crystal; space group; theory; result
Hf2ZrSe6; C2/m; r²SCAN+rVV10; "shortest Hf–Se bond length 2.67 angstrom; shortest Zr–Se bond length 2.69 angstrom"
RaSr2As2; P-3m1; r²SCAN+rVV10; "shortest Sr–As bond length 3.09 angstrom; shortest Ra–As bond length 3.60 angstrom"
Yb2SbI; R-3m; r²SCAN+rVV10; "shortest Yb–Sb bond length 3.04 angstrom; shortest Yb–I bond length 3.30 angstrom"
Rb2Pt(OH)6; P-3; r²SCAN+rVV10; "shortest O–H bond length 0.98 angstrom; shortest Pt–O bond length 2.03 angstrom; shortest Rb–O bond length 2.88 angstrom"
CsTi2Cl7; P21/m; r²SCAN+U+rVV10; "shortest Ti–Cl bond length 2.27 angstrom; shortest Cs–Cl bond length 3.55 angstrom"
K4LiPu3O8; C2/m; r²SCAN+U; "shortest Pu–O bond length 2.23 angstrom; shortest Li–O bond length 2.45 angstrom; shortest K–O bond length 2.69 angstrom"
LaRh6GeSi3; P-6m2; r2SCAN meta-GGA; "shortest Rh–Ge bond length 2.46 angstrom; shortest Rh–Si bond length 2.46 angstrom; shortest La–Rh bond length 3.08 angstrom"
Sc3BrCl7; Cm; r²SCAN+rVV10; "shortest Sc–Cl bond length 2.49 angstrom; shortest Sc–Br bond length 2.71 angstrom"